A (11-20) film of YHf2N3 (about 10 Å thick (on the ordered crystal's own axes), with Er for the outermost Y) was studied in DFT (PBEsol) (remark: doubtful), where its spin polarization around the Fermi energy equals -41.28 %. Within r²SCAN+D3(BJ), a two-dimensional crystal of VTi2HfSe8 (#10) (2 layers) is found to have a spin polarization around the Fermi energy of 70.85 % and a maximum spin magnetic moment on a single atom of 1.398 Bohr magnetons. The (001) surface of NdScGe (I4/mmm) (7.9 Å film) was studied in DFT (PBEsol), where its spin polarization around the Fermi energy equals 85.16 % and its maximum spin magnetic moment on a single atom equals 3.417 Bohr magnetons. Within HSEsol, a (11-20) slab of Cu2Co (#187) (4.9 Å film) (remark: doubtful) is found to have a spin polarization around the Fermi energy of -5.46 %. Within WC, a neutral Li interstitial in GdH3 (P-3c1) (24-atom cell) (remark: doubtful) is found to have a spin polarization around the Fermi energy of -76.43 %. A (110) slab of Pd2PtFe3 (#47) (4.3 Å film) was studied in r2SCAN meta-GGA (remark: doubtful), where its spin polarization around the Fermi energy equals -52.03 %. Within r2SCAN meta-GGA, substitutional Si on the Al site in AlCuNi2 (#166) (25% Si) (remark: doubtful: the average over energy may be far from the value at the Fermi level itself, and can even change the other way) is found to have a spin polarization around the Fermi energy of -41.72 %. Within DFT (PBEsol), a (11-20) slab of Cu3AgCo3 (#160) (3.8 Å film) (remark: doubtful) is found to have a spin polarization around the Fermi energy of -61.77 %. Ni2Co4PdPt5 (#44) was studied in r2SCAN meta-GGA, where its spin polarization around the Fermi energy equals -60.94 % and its maximum spin magnetic moment on a single atom equals 2.255 Bohr magnetons. Substitutional Ni on the Pd site (site 3 of 3) in Pd5Pt3 (#166) (1 in 20) was studied in HSE06 hybrid DFT, where its spin polarization around the Fermi energy equals -61.41 %, its net magnetic moment of the simulation cell (spin only) equals 16.79 Bohr magnetons and its maximum spin magnetic moment on a single atom equals 1.509 Bohr magnetons. Within HSEsol, Zn substituting for Fe (site 2 of 5) in Fe5Co (P-3m1) (10% Zn) is found to have a spin polarization around the Fermi energy of -57.95 %, a net magnetic moment of the simulation cell (spin only) of 29.82 Bohr magnetons and a maximum spin magnetic moment on a single atom of 3.070 Bohr magnetons. Within DFT (PBEsol), a (100) slab of VSiSb (#129) (5.3 Å film) is found to have a spin polarization around the Fermi energy of -15.95 % and a maximum spin magnetic moment on a single atom of 0.907 Bohr magnetons.